Calculated properties

crystal & system & method & remark & smallest bonded Ru–Ru distance [Å] & maximum bond distance r$_{max}$(Ru–Ru) [Å] & length of the Ru-N bond to the adsorbed species [Å] \\
\hline
pristine Ru(0001) & surface Ru atom (bonded to 9 Ru, and to N of the adsorbate; 0.1 Å above the adsorbate-free surface's top heavy atom; one of 2 alike) beside intact adsorbed Ta(NMe2)5, coverage 0.99 per nm² & r2SCAN+rVV10 & at best metastable, as a reacted form is lower & 2.66 & 2.77 & 2.27 \\